Computed values

a Ge vacancy near the interface of SiO2 on relaxed Si0.75Ge0.25(001), 7.9 Å into the Si0.75Ge0.25 from interface 1, at a site bonded to 1 Ge + 3 Si / HSE06 (remark: one site in one model; one charge is only metastable; not converged with the cell's size; this method missed its lab check; includes rebonding) / trap energy E_T − E_v in Si₀.₇₅Ge₀.₂₅ band-edge reference, vertical transition -2 → -3: 1.67 eV / Franck-Condon relaxation energy in charge state -3 after the vertical transition from -2: 0.28 eV / trap energy E_T − E_v in Si₀.₇₅Ge₀.₂₅ band-edge reference, vertical transition -3 → -2: 1.11 eV / Franck-Condon relaxation energy in charge state -2 after the vertical transition from -3: 0.27 eV / mass-weighted displacement ΔQ between charge states -2 and -3: 7.3 amu^½ Å
a Si vacancy near the interface of pseudomorphic Si0.75Ge0.25 on Si(001), 4.8 Å into the Si0.75Ge0.25 from interface 1, at a site bonded to 4 Si / HSE06 (remark: one site in one model; one charge is only metastable; the defect moves or rebonds away from this site; this method missed its lab check) / trap energy E_T − E_v in Si₀.₇₅Ge₀.₂₅ band-edge reference, vertical transition +2 → +1: -0.03 eV / Franck-Condon relaxation energy in charge state +1 after the vertical transition from +2: 0.15 eV / mass-weighted displacement ΔQ between charge states +2 and +1: 3.5 amu^½ Å